DFT results

* SiO2 on (001)-oriented Si (structure model 2), Si dangling bond (backed by three Si, a model of the Pb1 centre) near the interface, 1.1 Å into the Si from interface 2, total charge +1, reaction: Si-H + H on an anion → bare Si + H2: r²SCAN (remark: one path at one site in one model; the H2 is bound to the site; only H's modes are counted; the same calculation in HSE06 missed its lab check) zero-point correction to the forward barrier (with hydrogen) -0.120 eV, zero-point correction to the forward barrier (with deuterium) -0.085 eV, zero-point correction to the reverse barrier (with hydrogen) -0.032 eV, zero-point correction to the reverse barrier (with deuterium) -0.023 eV, zero-point correction to the reaction energy (with hydrogen) -0.088 eV, zero-point correction to the reaction energy (with deuterium) -0.062 eV